Formula & System & Theory & Result \\
\hline
TiSn$_{2}$S$_{6}$ & isolated sheet & HSE03 & theoretical lowest direct bandgap 1.599 eV \\
Sb$_{2}$S$_{3}$ (antimony(III) sulfide) & isolated sheet & r²SCAN & ionisation energy 5.5 eV \\